AlHMe2 adsorbed on bare monoclinic HfO2(-111), molecular adsorption, coverage 0.76 nm⁻² by r2SCAN+rVV10 → length of the shortest adsorbate-to-surface H-Hf bond 2.03 Å, length of the shortest adsorbate-to-surface Al-O bond 1.79 Å, maximum adsorption-induced Al–H bond length change 0.130 Å, maximum adsorption-induced Al–C bond length change 0.047 Å, maximum adsorption-induced C–H bond length change 0.011 Å